Calculated properties

(100) CaAu2In2 surface (I4/mmm, tetragonal), 8.6 Å film
functional: PBEsol
workfunction: 3.96 eV